Calculated properties

Pu2FrF8 in C2/m was studied in DFT (r2SCAN), where its nearest neighbours (Pu–F) equals 2.29 Å and its nearest neighbours (Fr–F) equals 3.03 Å. MnAgCsCl4 in P21/m was studied in r²SCAN+U+rVV10, where its nearest neighbours (Mn–Cl) equals 2.33 Å, its nearest neighbours (Ag–Cl) equals 2.56 Å and its nearest neighbours (Cs–Cl) equals 3.33 Å. NpNa5Se6 in C2/m was studied in r²SCAN+rVV10, where its nearest neighbours (Np–Se) equals 2.68 Å and its nearest neighbours (Na–Se) equals 2.90 Å. Y2Cu2Sn in Immm was studied in DFT (r2SCAN), where its nearest neighbours (Cu–Cu) equals 2.41 Å, its nearest neighbours (Cu–Sn) equals 2.69 Å and its nearest neighbours (Y–Cu) equals 3.00 Å. Bi2CeLi3 in P-3m1 was studied in DFT (r2SCAN), where its nearest neighbours (Li–Bi) equals 2.83 Å, its nearest neighbours (Li–Li) equals 2.93 Å and its nearest neighbours (Ce–Bi) equals 3.33 Å. Mg5Sc in P4/mmm was studied in DFT (r2SCAN), where its nearest neighbours (Mg–Mg) equals 3.09 Å and its nearest neighbours (Sc–Mg) equals 3.16 Å. Within DFT (r2SCAN), Rb2H2Cl3F in Fmm2 is found to have a nearest neighbours (H–F) of 0.99 Å, a nearest neighbours (H–Cl) of 1.55 Å and a nearest neighbours (Rb–Cl) of 3.32 Å. Within r²SCAN+rVV10, Sr8Sb5At in I-4 is found to have a nearest neighbours (Sr–Sb) of 3.26 Å and a nearest neighbours (Sr–At) of 3.50 Å. Within DFT (r2SCAN), In4ZnHf5 in P4/mmm is found to have a nearest neighbours (Hf–Zn) of 2.87 Å, a nearest neighbours (Hf–Hf) of 3.09 Å and a nearest neighbours (In–In) of 3.09 Å. Pt2Ru2La5 in Cmce was studied in DFT (r2SCAN), where its nearest neighbours (La–Ru) equals 2.93 Å and its nearest neighbours (La–Pt) equals 3.05 Å. Within DFT (r2SCAN), Y4PS2 in C2/m is found to have a nearest neighbours (Y–P) of 2.72 Å and a nearest neighbours (Y–S) of 2.73 Å. Within DFT (r2SCAN), KPt3AlO8 in Cm is found to have a nearest neighbours (Al–O) of 1.86 Å, a nearest neighbours (Pt–O) of 1.97 Å and a nearest neighbours (K–O) of 2.88 Å. Within DFT (r2SCAN), BaAu2Zn3 in C2/m is found to have a nearest neighbours (Zn–Zn) of 2.58 Å, a nearest neighbours (Au–Zn) of 2.59 Å and a nearest neighbours (Ba–Zn) of 3.38 Å. InSeI in P3m1 was studied in r²SCAN+rVV10, where its nearest neighbours (In–Se) equals 2.67 Å and its nearest neighbours (In–I) equals 3.09 Å. Within DFT (r2SCAN), RhMnLaP2 in I-4m2 is found to have a nearest neighbours (Mn–P) of 2.38 Å, a nearest neighbours (Rh–P) of 2.38 Å and a nearest neighbours (La–P) of 3.19 Å. Within r²SCAN+U+rVV10, MoZnF6 in C2/m is found to have a nearest neighbours (Mo–F) of 1.94 Å and a nearest neighbours (Zn–F) of 2.01 Å.